First-principles data

Formula & Case & Functional & Remark & Result \\
\hline
additional gallium atom in the amorphous SiO$_2$ matrix & averaged over cells with only the lowest-energy site of each counted & DFT (r2SCAN) & not checked against measurements; a learned potential made the glass & charge-state transition level (3+/+) referenced to the VBM 0.44 eV; charge-state transition level (+/0) referenced to the VBM 4.67 eV \\
amorphous CaMgSi2O6 & reaction Si-O + H2O → Si-OH + H-O of one molecule with one Si-O bond, lowest found in a search over such bonds & rev-vdW-DF2 on r²SCAN+rVV10 geometries & barely checked against measurements; a learned potential made the glass; probably about 0.2 eV too low, to judge by coupled cluster on molecules; the search is unsure in glasses with a metal & reaction barrier measured from the free molecule and the empty glass -0.12 eV \\